Computed values

With r2SCAN, we obtain for PtNa₂F₆ (space group P4₂/mnm) an average Bader volume of Na of 8.2 Å³, an average Bader volume of Pt of 12.4 Å³ and an average Bader volume of F of 16.0 Å³.

With r2SCAN, we obtain for RuMnCrV (space group F4̄3m) an average Bader volume of V of 10.5 Å³, an average Bader volume of Cr of 12.4 Å³, an average Bader volume of Mn of 11.6 Å³ and an average Bader volume of Ru of 19.4 Å³.

Calculations on CuPt₄CoFe₂ (space group P4mm) with r2SCAN yield an average Bader volume of Fe of 9.9 Å³, an average Bader volume of Co of 9.9 Å³, an average Bader volume of Pt of 17.3 Å³ and an average Bader volume of Cu of 10.3 Å³.

With r2SCAN, we obtain for Ga₃Cu₈Sc (space group P3m1) an average Bader volume of Sc of 10.6 Å³, an average Bader volume of Cu of 12.9 Å³ and an average Bader volume of Ga of 15.6 Å³.

Calculations on PaK₅O₅ (space group C2/m) with r2SCAN yield an average Bader volume of K of 20.0 Å³, an average Bader volume of Pa of 16.9 Å³ and an average Bader volume of O of 17.7 Å³.

Calculations on BiPd₂Y₂ (space group P4/mbm) with r2SCAN yield an average Bader volume of Y of 15.7 Å³, an average Bader volume of Pd of 24.9 Å³ and an average Bader volume of Bi of 32.3 Å³.

Calculations on AgPdAuO4 (space group Imma) with r2SCAN yield an average Bader volume of Ag of 19.9 Å³, an average Bader volume of Pd of 11.1 Å³, an average Bader volume of Au of 17.1 Å³ and an average Bader volume of O of 11.3 Å³.

Calculations on Mg2PtIn8 (space group P4/mmm) with r2SCAN yield an average Bader volume of Mg of 8.5 Å³, an average Bader volume of Pt of 25.2 Å³ and an average Bader volume of In of 27.1 Å³.

Calculations on W₂AgBaO₈ (space group P1̄) with r2SCAN yield an average Bader volume of Ag of 18.2 Å³, an average Bader volume of Ba of 26.0 Å³, an average Bader volume of W of 9.3 Å³ and an average Bader volume of O of 15.1 Å³.

Calculations on Ni₅Te₄O₁₂Br₂ (space group C2/c) with r2SCAN+U+rVV10 yield an average Bader volume of Ni of 9.4 Å³, an average Bader volume of Te of 20.2 Å³, an average Bader volume of Br of 34.6 Å³ and an average Bader volume of O of 12.8 Å³.

With r2SCAN, we obtain for Ti6NbSb (space group Amm2) an average Bader volume of Ti of 14.8 Å³, an average Bader volume of Nb of 24.3 Å³ and an average Bader volume of Sb of 29.1 Å³.

Calculations on PtPd₅Mn₂ (space group Pbam) with r2SCAN yield an average Bader volume of Mn of 10.6 Å³, an average Bader volume of Pd of 15.9 Å³ and an average Bader volume of Pt of 18.2 Å³.

With r2SCAN, we obtain for Ir₃Co₄ (space group Immm) an average Bader volume of Co of 9.9 Å³ and an average Bader volume of Ir of 16.1 Å³.

With r2SCAN, we obtain for Co₃Zr₅ (space group P6₃/mcm) an average Bader volume of Zr of 16.3 Å³ and an average Bader volume of Co of 20.6 Å³.

Calculations on Y2IrAuAl4 (space group Amm2) with r2SCAN yield an average Bader volume of Y of 15.8 Å³, an average Bader volume of Ir of 37.6 Å³, an average Bader volume of Au of 34.4 Å³ and an average Bader volume of Al of 12.5 Å³.

With r2SCAN, we obtain for La3Ge7 (space group Cmmm) an average Bader volume of La of 21.8 Å³ and an average Bader volume of Ge of 24.4 Å³.